Simulation summary

formula	space group	case	functional	remark	result
palladium silicide Pd2Si	#189	Pt-on-Si substitution, lowest-energy inequivalent site, rich limits bounded by the elemental phases or spontaneous vacancy formation, competing compounds not considered	optB86b-vdW on r2SCAN geometries	not checked against measurements	dissolution energy of Pt from bulk Pt (Pd-rich) 0.07 eV; dissolution energy of Pt from bulk Pt (Si-rich) 2.09 eV
Si0.5Ge0.5(100) with OH on the Si atom and H on the Ge atom of every dimer, alternating sides along the row	-	band of the bend of GeH bonded to Ge and two Si (2 modes per cell) at the reacting site after the step O-H* + SiMe3(NMe2) → O-SiMe3* + HNMe2, computational cell 1.2 nm² in area	rev-vdW-DF2	not checked against measurements; one random arrangement of the alloy; the product may have lower forms	IR band intensity per simulation cell (electric field along the surface normal) 0.5 km/mol
4H-SiC (11-20), clean	-	surface C atom (bonded to 3 Si, and to In of the adsorbate; level with the adsorbate-free surface's top heavy atom) beside reacted InMe3 (split into CH3In (on C and Si), CH3 (on Si) and CH3 (on C)), adsorption density 0.93 nm⁻²	HSE06 ΔSCF on r2SCAN+rVV10 geometries	its lab check passed, but had no case like this; other products may be lower	BE(C 1s) relative to E_vac of the surface prior to adsorption (single-line experimental calibration) 288.14 eV; C 1s BE shift from the substrate signal 0.25 eV
2H-WSe2 (P63/mmc) with Tc on 4.17% of the W sites (6.7×10²⁰ cm⁻³)	-	bulk layered crystal, periodic array of neutral dopants, at the undoped r2SCAN+rVV10 lattice, site symmetry mm2, no spin-orbit coupling	LAK on r2SCAN+rVV10 geometries	not checked against measurements; another form is close in energy, and other methods may prefer it	theoretical average majority-spin Tc d-level energy in the gap above the valence-band edge 0.66 eV; theoretical lower edge of the majority-spin in-gap Tc d band relative to the VBM 0.54 eV; theoretical top of the majority-spin Tc d level in the gap above the valence band edge 0.72 eV; occupation of the in-gap Tc d level in the majority-spin channel 100 %; technetium share of the majority-spin Tc d band in the band gap 31 %
Sc transport along the (10-11)/[1-210] symmetric tilt grain boundary in hexagonal close-packed Ru	-	-	DFT-PBEsol	the same calculation in r2SCAN missed its lab check	Sc–V pair migration energy along [1-210] (Ru sites) 2.12 eV; Sc–V pair migration energy along [10-1-2] (Ru sites) 3.01 eV
amorphous In-Zn oxide (In:Zn = 1:5)	-	O atom (bonded to 1 In and 3 Zn; 2.93 Å from the defect) at an O vacancy (charge 0; the missing O was bonded to 2 In and 2 Zn; nearest metals Zn at 1.7 Å, In at 1.9 Å, In at 2.3 Å, Zn at 2.3 Å and Zn at 2.9 Å)	DFT-r2SCAN	not checked against measurements; a learned potential made the glass; it may ionize in a larger cell; with the core hole its sign may differ	initial-state O 1s core-level binding energy shift relative to the O average in the defect-free film 0.15 eV; ΔEB(O 1s, initial state) with respect to the same site in the defect-free cell 0.14 eV
pristine m-ZrO2(001)	-	ordered monolayer of the thiol C18H38S (R-SH → RS* + H*, R = octadecyl, H* on a surface anion)	BEEF-vdW on rev-vdW-DF2 geometries	not checked against measurements; the surface may rebuild to a lower form; a small difference, which magnifies errors; at one density or more, includes a rearrangement of the surface	differential reaction energy per molecule from 2.48 to 3.73 molecules/nm² (negative = favorable) -1.8 eV
alpha-cristobalite SiO2 (101) surface carrying 4.9 × 10¹⁴ single silanols/cm²	-	band of the symmetric C-H stretch of CH2 bonded to two C (mixed with the C-H stretch of CH2 bonded to two C; one mode per cell) at the reacting site after the step O-H* + Ir(MeCp)(chd) → O-Ir(chd)* + MeCpH (chd = 1,3-cyclohexadiene), computational cell 1.6 nm² in area	r2SCAN+rVV10	not checked against measurements; the product may have lower forms	IR band intensity per simulation cell (electric field along the surface normal) 2.3 km/mol
amorphous Ga2O3	-	O atom (bonded to 3 Ga; 1.91 Å from the defect) at interstitial H (charge +1; as a hydroxyl; nearest metals Ga at 2.5 Å, Ga at 2.5 Å, Ga at 2.6 Å, Ga at 2.8 Å and Ga at 2.8 Å)	DFT-r2SCAN	such values missed their lab check; a learned potential made the glass	¹⁷O quadrupolar coupling constant C_Q 5.28 MHz; ηQ 0.40
the gas-phase protolysis AlH(CH3)2 + HBr → Al(CH3)2Br + H2	-	-	ωB97X-D3(BJ)	-	first reactant's reacting Al–H bond length 1.59 angstrom; Mayer's bond order for the reacting aluminum-hydrogen bond in the first-listed reactant 0.94; Hirshfeld partial charge on the Al atom of the first reactant 0.55 e; d(H–Br) of the reacting bond in the second reactant 1.42 angstrom; Mayer bond order (MBO) of the reactive H–Br bond in the second reactant 0.99
bare (111)-oriented gold surface	-	ordered monolayer of the thiol C6H5F9S (R-SH → RS* + ½ H2, R = 1H,1H,2H,2H-perfluorohexyl)	BEEF-vdW on rev-vdW-DF2 geometries	this kind of calculation missed its lab check; without the metal adatoms that real thiolates bind; without the herringbone reconstruction	SAM packing density with the lowest energy per adsorbate (2.29 vs 2.75 vs 3.43) 3.43 molecules/nm²
corundum (Al2O3)	-	C-on-Al substitution, net magnetization 1 μB (q = 0), 0 μB (q = -1)	r2SCAN + one-dimensional multiphonon theory with HSE06 coupling	it has rearranged away from the named sites; depends on where the coupling is taken; such values missed their lab check badly, and real capture can be far faster	direct multiphonon-emission cross section for conduction-band electron capture at room temperature, q = 0 3e-14 cm²